DFT results

- InGaZnO4 in a low-density amorphous state at 5.53 g/cm³, O atom (bonded to 1 In and 2 Ga; 3.22 Å from the defect) at interstitial H (charge -1; as a hydroxyl; nearest metals Ga at 2.4 Å, Zn at 2.5 Å, Ga at 2.7 Å, In at 2.9 Å and Zn at 3.0 Å): DFT (r2SCAN) (remark: such values missed their lab check; a learned potential made the glass; metals trap two of the electrons, and in HSE06 such forms are almost never as stable as charge +1; includes a lasting rearrangement of the glass) quadrupole coupling C_Q of ¹⁷O 5.88 MHz, field-gradient asymmetry η 0.44